{"compound": "Pt(111) (clean surface)", "system": "C atom (in CH3In; bonded to 3 H and In) of reacted InMe3 (split into CH3In (on Pt) and 2 × CH3 (on Pt)), adsorbed at a surface density of 0.94 × 10¹⁴ per cm²", "method": "r2SCAN+rVV10", "remark": "other products may be lower", "bond length C-H [Å]": 1.09, "bond length C-In [Å]": 2.14, "height above the adsorbate-free surface's top heavy atom [Å]": 4.3}